DFT results

When KNa3Ga6 (No. 107) (+3% equibiaxial strain in (001), other strain components zero) is calculated with DFT-LDA (remark: doubtful: the k-mesh, or the interpolation on it, may be too coarse), the near-Fermi-level density of states (DOS, window half-width ≈ 0.2 eV) is 0.080 states/eV per atom.
When hafnium(III) nitride (No. 225) (at the lattice parameters of TiN) is calculated with DFT (PBE), the near-Fermi-level density of states (DOS, window half-width ≈ 0.2 eV) is 0.244 states/eV per atom and the ⟨v_F⟩ is 12.88 10⁵ m/s.
When WVS3Se (No. 156) (under uniaxial strain of +1% in the [11-20] direction) is calculated with PBE+D3(BJ), the near-Fermi-level density of states (DOS, window half-width ≈ 0.2 eV) is 0.248 states/eV per atom, the spin polarization near E_F is -32.09 %, the largest local spin magnetic moment μ_spin is 0.656 Bohr magnetons, the strain energy is 1.037 meV atom⁻¹ and the uniaxial normal stress (compression negative) is 1.849 GPa.
We ran r2SCAN meta-GGA on GaAlNAs (No. 25) (under uniaxial strain of -0.75% in the [100] direction) and found that its near-Fermi-level density of states (DOS, window half-width ≈ 0.2 eV) is 0.094 states/eV per atom, its strain energy is 0.467 meV atom⁻¹ and its uniaxial normal stress (compression negative) is -1.085 GPa.
When CoAl2 (No. 164) (under 4 GPa) is calculated with optB88-vdW, the near-Fermi-level density of states (DOS, window half-width ≈ 0.2 eV) is 0.613 states/eV per atom, the ⟨v_F⟩ is 4.490 10⁵ m/s, the spin polarization near E_F is 0.35 % and the largest local spin magnetic moment μ_spin is 0.361 Bohr magnetons.
When Ti3VSi3Ge (No. 6) is calculated with DFT (PBE), the near-Fermi-level density of states (DOS, window half-width ≈ 0.2 eV) is 0.627 states/eV per atom.
When vanadium(III) nitride (No. 225) (under 10 GPa) is calculated with revPBE, the near-Fermi-level density of states (DOS, window half-width ≈ 0.2 eV) is 0.860 states/eV per atom and the ⟨v_F⟩ is 4.308 10⁵ m/s.
We ran DFT (PBEsol) on MgSc2Ga2 (P4/mbm) (+1.5% biaxial strain in the (001) plane) and found that its near-Fermi-level density of states (DOS, window half-width ≈ 0.2 eV) is 0.781 states/eV per atom and its average in-plane stress (tensile positive) is 0.986 GPa.